{"formula": "(2×2)-O/Ru(0001) (0.25 ML, hcp hollow)", "case": "Cl atom (bonded to Hf) of intact adsorbed HfCl4, coverage 0.99 × 10¹⁴ cm⁻²", "xc": "r²SCAN on r²SCAN+rVV10 geometries", "Bader charge on Cl in the ground state [e]": -0.59, "Bader charge on Cl in the core-hole state, including the charge of the hole [e]": 0.05, "ΔN_Bader of the adsorbate (core-hole state minus ground state, overestimates charge transfer)": 0.66}
{"formula": "amorphous Al2O3 with 7.2 OH per nm²", "case": "Cl atom (bonded to Al; accepting an H bond from O; one of 3 alike) of intact adsorbed AlCl3, coverage 0.90 per nm²", "xc": "r²SCAN on r²SCAN+rVV10 geometries", "remark": "one small patch, and a learned potential made the glass; the surface is metastable, as it has a lower form; a bond of the surface opens", "Bader charge on Cl in the ground state [e]": -0.81, "Bader charge on Cl in the core-hole state, including the charge of the hole [e]": 0.03, "ΔN_Bader of the adsorbate (core-hole state minus ground state, overestimates charge transfer)": 0.09, "peak-to-peak variation of the initial-state chlorine 2p3/2 shift among like atoms [eV]": 0.33}